Simulation summary

Formula  System  Method  Remark  Impurity segregation energy at its preferred segregation site, relative to its preferred site in bulk tungsten (negative if bound) [eV]
Mg at the Σ3 (112)[1-10] twin (coherent, symmetric tilt) in bcc W  1.36 solute atoms per nm²  RPBE  the same calculation in r2SCAN missed its lab check  -0.07